Crystal, Space group, Case, Theory, Remark, Result
TaWCo2, No. 11, -, SCAN+rVV10, -, calculated bandgap 0.00 eV
SrNiBr6, R-3, -, MS0, -, enthalpy of formation -1.02 eV atom⁻¹
Ta6Sn2As, No. 189, -, HSE06, -, density of states within about 0.2 eV of the Fermi energy 0.650 states/eV per atom
Ta10Si6C, No. 162, -, PBEsol, -, density of states within about 0.4 eV of the Fermi energy 0.418 states/eV per atom
TiNb5NiPt, No. 25, -, SevenNet-0 (machine-learned potential), -, enthalpy of formation -0.23 eV atom⁻¹
InSnGaF6, P3, -, r2SCAN+rVV10, -, hole effective mass (harmonic mean over directions) 3.294 m_e
InGaPSb, No. 156, -, HSE06, -, mean atomic volume 27.2 Å^3/atom
LaAlPAs, No. 8, -, HSE06, -, calculated minimum direct band gap 0.683 eV; median optical transition energy 3.912 eV
Nb2Si3C5, No. 119, "(001) biaxial strain, ε∥ = -3.6%, ε⊥ = 0", SevenNet-l3i5 (machine-learned potential), -, strain energy 41.46 meV atom⁻¹; mean in-plane normal stress in the tension-positive convention -15.81 GPa
NaLiBeGeSe4, I-4, +1% uniaxial strain along [001], revTPSS, -, electron effective mass m* 0.69 m_e
CsMnCoCl6, No. 149, -, r2SCAN, "doubtful: the run may have ended in a false, metastable or unconverged electronic or spin state", net magnetization 0.93 μB per atom
BaGa4O7, No. 31, -, r2SCAN, -, median optical transition energy 10.29 eV